Task: estimate the DFT-PBEsol result for tetragonal La2MnIr3P4 (P-4m2, No. 115).
Answer: density of states N(E) averaged over approximately EF ± 0.2 eV 0.476 states/eV per atom, arithmetic mean of the Voigt and Reuss shear moduli 86.90 GPa, Young's modulus E in the Hill approximation 224.8 GPa, single-crystal elastic constant C11 294.1 GPa, single-crystal elastic constant C12 136.4 GPa and single-crystal elastic constant C13 121.9 GPa

Q: What does DFT (LDA) give for tetragonal Pd5CuP (P4/mmm, No. 123)?
A: The density of states N(E) averaged over approximately EF ± 0.2 eV is 0.495 states/eV per atom.

Task: estimate the hybrid DFT (HSE06) result for cubic cadmium(II) oxide (Pm-3m, No. 221) (at 6 GPa).
Answer: density of states N(E) averaged over approximately EF ± 0.2 eV 0.095 states/eV per atom

Q: What does hybrid DFT (HSE06) give for tetragonal BaMn2Al2 (I4/mmm, No. 139)?
A: The density of states N(E) averaged over approximately EF ± 0.2 eV is 0.602 states/eV per atom and the largest on-site spin moment is 4.637 Bohr magnetons.